First-principles data

## CsLiCl$_2$ [P4/nmm], temperature: 300
Boltzmann equation in r2SCAN results
mean ratio of phonon line width to phonon frequency at 300 K (DFT-BTE, r2SCAN): 19.7 %

## LiAs [P21/c], temperature: 300, grain: 50
Boltzmann equation in r2SCAN results
mean ratio of phonon line width to phonon frequency at 300 K (DFT-BTE, r2SCAN): 9.5 %

## Na2Ca3I8 [R-3m], temperature: 300
Boltzmann equation in r2SCAN results
mean ratio of phonon line width to phonon frequency at 300 K (DFT-BTE, r2SCAN): 8.6 %

## RbGaO$_2$ [Pna2$_1$], temperature: 300
Boltzmann equation in r2SCAN results
mean ratio of phonon line width to phonon frequency at 300 K (DFT-BTE, r2SCAN): 8.6 %

## NaLi$_2$AsS$_4$ [Pna2$_1$], temperature: 300
Boltzmann equation in r2SCAN results
mean ratio of phonon line width to phonon frequency at 300 K (DFT-BTE, r2SCAN): 14.6 %